Formula; Symmetry; Method; Remark; Mixing enthalpy with respect to P4/mmm CrPdAu₂ and P4/mmm CrPdAg₂ [meV atom⁻¹]
CrPdAgAu; Pmmm; DFT-LDA; doubtful: it includes the strain energy of another functional's geometry; -17.42